Simulation summary

1. Pa2Se4Cl [Ima2, No. 46]: r2SCAN+rVV10 volume 28.0 Å³ per atom
2. KPdCl2F [P4/mmm, No. 123]: r2SCAN electron effective mass 0.88 electron masses
3. C12H10N2S2Sn [P-1, No. 2]: r2SCAN+rVV10 shear modulus 5.6 GPa, Young's modulus 14.5 GPa, Poisson ratio 0.29, density 1.98 g/cm³, hydrostatic bulk modulus 11.3 GPa, universal anisotropy index 1.8
4. FrNa2NbS4 [I-42m]: r2SCAN+rVV10 nearest neighbours (Nb–S) 2.28 Å, nearest neighbours (Na–S) 2.81 Å, nearest neighbours (Fr–S) 3.53 Å
5. LiMgTl [P6_3/mmc, No. 194]: r2SCAN interband ε2 (0.5 eV) 90, interband ε2 (0.75 eV) 55, interband ε2 (1 eV) 38, interband ε2 (1.25 eV) 33, interband ε2 (1.5 eV) 20, interband ε2 (2 eV) 11
6. La5NiAg4 [P4/mmm, No. 123]: r2SCAN mean Bader charge (La) 1.27 e, mean Bader charge (Ni) -1.34 e, mean Bader charge (Ag) -1.25 e
7. Ag3Au4 [Immm]: r2SCAN formation energy -0.07 eV per atom
8. C11H5F4NO [P-1]: r2SCAN+rVV10 bulk modulus 16 GPa
9. CaBi2ZrO6 [R3, No. 146]: r2SCAN shifted to the HSE06 gap + spin-orbit coupling onset of direct absorption at 1 per μm 3.78 eV, calculated onset above band gap 0.06 eV, onset of direct absorption at 10 per μm 3.86 eV, direct absorption at 589 nm 0.00 per μm, efficiency of an ideal solar cell 0.5 μm thick by direct absorption 0.3 %
10. Na2Pd3Pb2 [R-3m, No. 166]: r2SCAN volume 20.5 Å³ per atom
11. PbEu2I6 [R-3m, No. 166]: r2SCAN+rVV10 mean Bader charge (Pb) 1.01 e, mean Bader charge (Eu) 1.46 e, mean Bader charge (I) -0.65 e
12. HfZrNiCu [Amm2, No. 38]: r2SCAN site moments (Zr) 0.13 μB, site moments (Ni) 0.08 μB, site moments (Cu) 0.03 μB